First-principles data

* orthorhombic BiSbTe<sub>3</sub> (Immm): MACE-MPA-0 (machine-learned potential) lowest optical phonon at the zone centre (negative if imaginary) 10.05 cm⁻¹